First-principles data

compound & theory & total magnetic moment per atom [μB/atom] \\
\hline
PbFCl-type lanthanum fluoride sulfide & r²SCAN & 0.00 \\